compound  symmetry  case  method  remark  result  measured
Zr2AuC  P63/mmc  Si substituting for C, 1 in 8  PBEsol  -  energy of substitution 2.0 eV  -
Li5CuO4  C2/m  -  PBEsol  doubtful  directionally averaged hole effective mass (harmonic mean) 3.135 m_e  -
YCo2Ga2  I4/mmm  Lu_Y, substitution level 1/5  v2-sregTM  -  near-Fermi-level density of states (DOS, window half-width ≈ 0.4 eV) 0.651 states/eV per atom  -
NiAs-type SnCu  P63/mmc  -  r²SCAN  -  near-Fermi-level density of states (DOS, window half-width ≈ 0.4 eV) 0.286 states/eV per atom  -
half-Heusler TiPdGe  -  Ti_Ge (q = 0), supercell size: 24 atoms, reference: pure elements  PET-MAD-S 1.6 (machine-learned potential)  -  ΔE_f 2.9 eV  -
CsFeGaF6  P312  (11-20) surface, 8.1 Å film  HSE06  -  calculated E_g 3.6 eV  -
zinc silicate (Zn2SiO4)  I-42m  -  PBEsol  -  formation energy per atom -2.1 eV/atom  Zn2SiO4 (R-3): formation enthalpy -1636.7 kJ/mol (298 K)
(101) K2MnCl4Br2 surface  I4/mmm  t_film = 17.0 Å  HISS  -  magnetic moment per atom 0.3 μB per atom  -
Cs3Na3As2  R-3m  Pb_Na, substitution level 1/12  LDA  doubtful: the moment doesn't fit the electron count, so bands are partly filled on this k-mesh  net spin magnetisation per cell 1.998 μB; largest on-site spin moment 0.575 μB  -
CaRh2Ge2  I4/mmm  Hf_Ca, substitution level 1/5  PBEsol  -  near-Fermi-level density of states (DOS, window half-width ≈ 0.4 eV) 0.416 states/eV per atom  -
Sc3InO  R-3m  S substituting for O, 1 in 7  PBEsol  -  near-Fermi-level density of states (DOS, window half-width ≈ 0.4 eV) 0.691 states/eV per atom  -
CaCoGa4  P21/m  Ca_i (q = 0), supercell size: 24 atoms, reference: pure elements  HSE06  doubtful: it includes the strain energy of another functional's geometry  ΔE_f 1.8 eV  -
YbAl2Ge2  P-3m1  (0001) surface, 13.5 Å film  r²SCAN  -  WF 4.1 eV  -
CsRbMgCdSb2  Pmm2  -  PBEsol+D3(BJ)  -  volume per atom 32 Å3/atom  -
RbSr2BiO5  Immm  F_O (6-fold site), substitution level 1/20  HSE06  -  calculated largest E_g near the Fermi energy 2.288 eV; calculated energy gap between occupied and unoccupied states 0.000 eV  -
TiNb2Ga2  P4/mbm  Zr_Ti, substitution level 1/6  HSE06  -  near-Fermi-level density of states (DOS, window half-width ≈ 0.4 eV) 0.549 states/eV per atom  -
(110) MoIr2Al surface  P4/mmm  t_film = 6.0 Å  PET-OMAD-S (machine-learned potential)  -  surface formation energy 3.0 J/m2  -
Cs2PbSbH  P21/m  Sn_Sb, substitution level 1/8  PBEsol  -  net spin magnetisation per cell 1 μB; largest on-site spin moment 0.312 μB  -
(110) Sr2OsH6 surface  Fm-3m  t_film = 5.3 Å  PBEsol  -  EA 1.7 eV  -
Nb4VGe3  I4/mcm  (100) surface, 10.0 Å film  PBEsol  -  WF 4.3 eV  -
In3AlAs2Sb2  Pmm2  Si_As (next to 4 In), substitution level 1/8  r²SCAN  -  energy of substitution 1.6 eV  -
RbKS  Pnma  Cs_Rb, substitution level 1/8  GW (G0W0@r2SCAN)  -  calculated largest E_g near the Fermi energy 3.984 eV; calculated energy gap between occupied and unoccupied states 3.984 eV  -
MnPd9Au2  P4/mmm  -  r²SCAN  -  cell parameter a 3.938 angstrom; c 11.85 angstrom  -
monoclinic tungsten trioxide  P21/c  As_W (site 2 of 2), substitution level 1/8  DD-r2SCANH  doubtful  net spin magnetisation per cell 0.500 μB; largest on-site spin moment 0.101 μB  -